{"compound": "bare Ru(0001) slab", "system": "reaction HfCp2Cl2 → Hf(C5H5)2Cl* + Cl* (HfCp2Cl2 = dichlorobis(cyclopentadienyl)hafnium) at a full inhibitor layer of acetylacetone (enol) (bound by Hacac → C5H7O2* + ½ H2; 2.5 per nm²), slab cell with a surface area of 1.57 nm²", "method": "rev-vdW-DF2//r2SCAN+rVV10", "remark": "not checked against measurements; other bonds change too; the inhibitors move aside, over an unknown barrier", "reaction energy (from the separated reactants to the adsorbed products) [eV]": -0.49}
{"compound": "vacant N site near the interface of Si3N4 on both polar faces of GaN", "system": "1.4 Å into GaN from interface 1, Ga-polarity (0001) face of GaN touching Si3N4, 4 bonds to Ga", "method": "HSE", "remark": "one site in one model", "net spin moment (charge state +1) [μB]": 0.00, "shortest distance across the vacancy, Ga-Ga (charge state +1) [Å]": 3.03}
{"compound": "bilayer of WSSe (Se-W-S from the bottom) on WSe2 midway between AbA BaB and AbA CbC stacking", "system": "site order bottom to top, uppercase = anion, coherently strained layers", "method": "rev-vdW-DF2", "remark": "not checked against measurements", "electrostatic potential step (vacuum above minus below) [mV]": -708.0}
{"compound": "a-SiO2 after densification", "system": "one H2O molecule, energetically preferred site in one glass model, centered 2.16 Å from the nearest atom of the unperturbed network, closest approach H–O at 1.71 Å", "method": "r2SCAN+rVV10", "remark": "not checked against measurements; the glass is a bond-switching model", "solution energy (from the free gas, negative if bound) [eV]": -0.60, "zero-point correction to the solution energy [eV]": 0.16}
{"compound": "N on O's site in amorphous In-Ga-Zn oxide (In:Ga:Zn = 1:4:1)", "system": "at an O site originally bonded to Ga at 1.82 Å, Ga at 1.83 Å, Zn at 2.02 Å", "method": "HSE", "remark": "a learned potential made the glass; not checked against measurements, and a related check on crystals missed; one site in one model; includes a lasting rearrangement of the glass", "transition level above valence band (+1/-1) [eV]": 2.08}
{"compound": "bare (10-10) facet of hexagonal wurtzite ZnO", "system": "surface Zn atom (bonded to 3 O, and to Cl of the adsorbate; level with the adsorbate-free surface's top heavy atom; one of 2 alike) beside the adsorbed product of the step MoO2Cl2 → MoO2Cl* + Cl*, adsorbate coverage of 0.75 per nm²", "method": "r2SCAN ΔSCF on r2SCAN+rVV10 geometries", "remark": "its lab check passed, but had no case like this; the product may have lower forms", "core-level Zn 2p3/2 binding-energy shift (relative to the substrate's own line) [eV]": 0.87, "initial-state part of the Zn 2p3/2 shift (relative to the substrate's own line) [eV]": 0.77, "final-state (screening) part of the Zn 2p3/2 shift (relative to the substrate's own line) [eV]": 0.10}
{"compound": "amorphous TiO2 with 4.1×10¹⁴ OH/cm²", "system": "reaction [C5H6N]* + Ru(tmm)(CO)3 → [C5H6N]Ru(tmm)(CO)2* + CO (Ru(tmm)(CO)3 = tricarbonyl(trimethylenemethane)ruthenium) at a full inhibitor layer of pyridine (bound by pyridine + H* → C5H6N*; 1.4 per nm²), less one molecule per cell,, A = 1.46 nm², P = 10 Pa", "method": "transition-state theory on HSE06-D3(BJ)//r2SCAN+rVV10", "remark": "not checked against measurements; a product has no bond to the surface, and might desorb; an unconfirmed saddle; one patch of a glass that a learned potential made; with estimated vibrations", "log10 of the net rate per site in s⁻¹, ignoring competing reactions (150 °C)": -17.0, "log10 of the net rate per site in s⁻¹, ignoring competing reactions (250 °C)": -13.9, "log10 of the net rate per site in s⁻¹, ignoring competing reactions (350 °C)": -11.8}
{"compound": "Ga/Ta co-doped tetragonal Hf0.5Zr0.5O2 (P42/nmc) with 6.25% Ga and 6.25% Ta on the cation sites", "system": "σ = 0, single SQS configuration, Hf14Zr14Ga2Ta2O64", "method": "HSE", "remark": "the same calculation in r2SCAN+rVV10 missed its lab check; the tetragonal cell is distorted, and is tetragonal only on average; the cell is held, and may deform if free; functionals disagree widely", "mean static permittivity (at fixed strain)": 24.1, "lowest principal static permittivity (at fixed strain)": 16.5, "middle principal static permittivity (at fixed strain)": 27.1, "highest principal static permittivity (at fixed strain)": 28.6}
{"compound": "S substituting for Si at the coincidence interface of tetragonal MoSi2(110) with N-terminated TiN(111)", "system": "site of lowest segregation energy, one solute atom per 0.71 nm², near-coincidence match of 4:9 surface cells, in-plane rotation 0.1°, misfit accommodated by straining TiN 0.9% and 0.6%", "method": "r²SCAN", "remark": "an idealized interface, with no sites tried inside the TiN", "shortest S-Mo distance from the solute [Å]": 2.53, "shortest S-Si distance from the solute [Å]": 2.56, "shortest S-N distance from the solute [Å]": 3.49, "Bader charge of the S solute [e]": -0.81, "Voronoi volume of the S solute [Å³]": 17.4}
{"compound": "H-terminated Si(100)-(2×1) (one H per dimer atom)", "system": "C atom (in C5H5Mg; bonded to H, 2 C and Mg; one of 5 alike) of the adsorbed product of the step Si-H* + MgCp2 → Si-Mg(C5H5)* + CpH, adsorbate coverage of 0.85 per nm²", "method": "r2SCAN ΔSCF on r2SCAN+rVV10 geometries", "remark": "its lab check passed, but had no case like this; the product may have lower forms", "core-level C 1s binding energy (from the vacuum level of the adsorbate-free surface, calibrated to one measured line) [eV]": 289.54}
{"compound": "Cu_Ir defect 0.6 Å beneath the Si-terminated (011) surface of IrSi", "system": "crystal axes b, a, c in order of increasing length", "method": "rev-vdW-DF2", "height of Cu above the clean surface's top atoms [Å]": -0.53, "displacement of Cu from the lattice site [Å]": 0.10, "distance from Cu to the nearest Si [Å]": 2.40, "distance from Cu to the nearest Ir [Å]": 2.74, "Bader charge of Cu [e]": 0.03, "largest displacement of a host atom [Å]": 0.19}
{"compound": "Ge(100)-(2×1):Cl with one Cl on each dimer atom", "system": "etch step (*Ge)2(*GeCl)GeCl + Cl2(g) → (*Ge)2GeCl2 + *GeCl2 (Cl2 breaking the Ge-Ge dimer bond), A = 1.28 nm² per surface cell", "method": "r2SCAN+rVV10", "remark": "not checked against measurements", "adsorption energy before reaction (negative if bound) [eV]": -0.18, "reaction energy (from the separated reactants to the product) [eV]": -1.74}
{"compound": "the gas-phase dissociation TiI2 → TiI + I", "method": "B2GP-PLYP-D3(BJ)//ωB97X-D3(BJ)", "remark": "not checked against measurements", "bond dissociation energy at 0 K [eV]": 3.71}
{"compound": "ZrGa", "space_group": "I41/amd", "method": "r2SCAN + Boltzmann transport with electron-phonon scattering", "remark": "this method missed its lab check", "phonon-limited resistivity at 295 K (along a) [μΩ cm]": 25.3, "phonon-limited resistivity at 295 K (along c) [μΩ cm]": 65.2, "phonon-limited resistivity at 295 K (from the conductivity's mean over directions) [μΩ cm]": 31.8, "electron mean free path at 295 K, as ρλ over the phonon-limited resistivity [nm]": 6.28}
{"compound": "Si(CH3)3_ads on molybdenum (110)", "method": "rev-vdW-DF2", "net Bader charge on the adsorbate [e]": -0.33, "work function change on adsorption (one adsorbate per 1.12 nm²) [eV]": -0.66, "highest harmonic wavenumber of the adsorbate [cm-1]": 3029}
{"compound": "Mn at the Σ5 (210)[001] symmetric tilt grain boundary in fcc Cu", "system": "substitutional at Cu site, 7.0 solute atoms/nm²", "method": "LDA + Landauer transport", "remark": "the same calculation in r2SCAN missed its lab check on pure metals' clean boundaries; what a magnetic solute adds depends strongly on the functional; may not be converged", "specific resistance of one spin channel alone (spin up) [fΩ m²]": 0.435, "specific resistance of one spin channel alone (spin down) [fΩ m²]": 1.10}